First-principles data

| formula | symmetry | system | functional | remark | result |
|---|---|---|---|---|---|
| HgPbSr | Cmc2$_1$, orthorhombic | - | r2SCAN | - | near-Fermi-level density of states (DOS, window half-width ≈ 0.4 eV) 0.231 states/eV per atom |
| Bi$_2$Rh$_3$S$_2$ | R$\bar{3}$m, rhombohedral | neutral Bi vacancy (VBi) (6-fold site), 28-atom supercell | WC | - | near-Fermi-level density of states (DOS, window half-width ≈ 0.4 eV) 0.578 states/eV per atom |
| cubic hafnium(IV) nitride | I$\bar{4}$3d, cubic | Ni dopant on a Hf site (NiHf), 1/12 substitution | PBEsol+DMFT | - | maximum long-time d-shell magnetic moment in the paramagnetic phase 0.981 Bohr magnetons; maximum equal-time d-shell moment 1.401 Bohr magnetons |
| Co$_3$Ni$_2$Rh | P3m1, trigonal | - | vdW-DF-C09 | - | net magnetization 1.08 Bohr magnetons per atom |
| Mg$_5$S$_5$SeSr | P1, triclinic | - | HSE06 | - | harmonic average of the effective mass of holes over crystal directions 0.563 m_0; energy relative to the composition-weighted average of SrMg$_5$Se$_6$ and SrMg$_5$S$_6$ in their C2/m forms 6.487 meV per atom |
| Ba2CuAgNi2F12 | C2 | - | HSE06 | - | net magnetization 0.22 Bohr magnetons per atom |
| Ba2WO3F4 | Cc | H substituting for F (site 3 of 4), 1 in 16 | r²SCAN+SOC | doubtful: it includes the strain energy of another functional's geometry | substitution energy E$_{sub}$ 5.34 eV |
| CoLa$_2$Ru$_3$ | R$\bar{3}$m, rhombohedral | neutral La on the Co site (LaCo), 24-atom supercell | PBEsol | - | near-Fermi-level density of states (DOS, window half-width ≈ 0.4 eV) 1.234 states/eV per atom; net magnetic moment of the simulation cell (spin only) 0.000 Bohr magnetons; maximum local spin moment 0.000 Bohr magnetons |